DFT results

Compound, Symmetry, Theory, Calculated E_gap [eV]
AgZn2AlS4, I-42m, G0W0 with spin-orbit coupling, 3.39